First-principles data

a photovoltaic cell's simulation (drift-diffusion, with HSE06's gap and AMSET on r²SCAN's bands) gives CuTmBaS3 (No. 63) (light: sun, lifetime: 1, gap: HSE06, bands: semilocal) a PCE under solar illumination of 4 %, an open-circuit voltage under solar illumination of 1.27 V, a short-circuit current density Jsc normalized to solar irradiance of 41 mA/W and a J–V curve fill factor under solar irradiation of 76 %.
a photovoltaic cell's simulation (drift-diffusion, with HSE06's gap and AMSET on r²SCAN's bands) predicts that chalcopyrite MgSiP2 (light: sun, lifetime: 1, gap: HSE06, bands: semilocal) has a PCE under solar illumination of 4.1 %, an open-circuit voltage under solar illumination of 1.20 V, a short-circuit current density Jsc normalized to solar irradiance of 42 mA/W and a J–V curve fill factor under solar irradiation of 82 %.